{"compound": "Cd2Hg3STe4 (010)", "space_group": "Cm, monoclinic", "system": "4.5 Å film", "method": "r²SCAN", "conduction band minimum below the vacuum level [eV]": 3.63}
{"compound": "MgSn2Sb2 (010)", "space_group": "Cmc21, orthorhombic", "system": "8.6 Å film", "method": "GGA-PBEsol", "conduction band minimum below the vacuum level [eV]": 4.24}
{"compound": "CrSeI", "space_group": "Pmmn, orthorhombic", "system": "free-standing 2D crystal, 3 layers", "method": "r2SCAN+rVV10", "conduction band minimum below the vacuum level [eV]": 5.35}
{"compound": "CaHgI2 (11-20)", "space_group": "R-3m, rhombohedral", "system": "11.0 Å film", "method": "WC", "conduction band minimum below the vacuum level [eV]": 1.94}
{"compound": "neodymium arsenate (001)", "space_group": "I41/a, tetragonal", "system": "8.6 Å film", "method": "r²SCAN", "conduction band minimum below the vacuum level [eV]": 4.69}
{"compound": "RhPoBr", "system": "free-standing 2D crystal", "method": "r²SCAN", "conduction band minimum below the vacuum level [eV]": 4.00}
{"compound": "MgZn2N2 (11-20)", "space_group": "P-3m1, trigonal", "system": "5.0 Å film", "method": "r²SCAN", "conduction band minimum below the vacuum level [eV]": 4.85}
{"compound": "In3Se2S2", "space_group": "C2/m", "system": "(110) surface, 14.8 Å film", "method": "HSE", "conduction band minimum below the vacuum level [eV]": 4.97}